DFT results

| crystal | space group | system | functional | remark | surface energy per unit area [J/m^2] |
|---|---|---|---|---|---|
| AlCo3Fe2 | P4/mmm | (110)-oriented surface, 6.1 Å film | PBE | - | 2.19 |
| CuFeNi | P3m1 | (11-20)-oriented surface, 6.2 Å film | SevenNet-l3i5 (machine-learned potential) | - | 1.62 |
| HfN3Zr2 | Pmmn | (010)-oriented surface, 6.9 Å film | PBE | - | 1.38 |
| C2HfNb | P-6m2 | (11-20)-oriented surface, 6.4 Å film | PET-MAD-S 1.6 (machine-learned potential) | - | 3.54 |
| CdTe2Zn | R3m | (11-20)-oriented surface, 6.8 Å film | PET-OMat-S (machine-learned potential) | - | 0.21 |
| yttrium hexaboride | Pm-3m | (111)-oriented surface, 4.7 Å film | r²SCAN | doubtful: it includes the strain energy of another functional's geometry | 1.57 |
| sodium tetrahydroborate | P4_2/nmc | (001)-oriented surface, 5.8 Å film | PBEsol | - | 0.16 |
| Ta2O5 | Pmmn | (010) surface, 13.1 Å film | PBE | - | 0.63 |